DFT results

Crystal & Symmetry & Method & Calculated direct gap E$_g$,dir [eV] \\
\hline
PbGeSi2O8 & C2/m & GW (G0W0@PBE) & 2.700 \\